formula & space group & method & remark & result \\
\hline
Cu$_{3}$Al & I4/mmm, No. 139 & revTPSS & - & volume per atom 11.9 Å³/atom \\
ordered BaS$_{0.2}$Se$_{0.8}$ & Immm, No. 71 & r2SCAN meta-GGA & doubtful & average electron effective mass 0.43 m₀ \\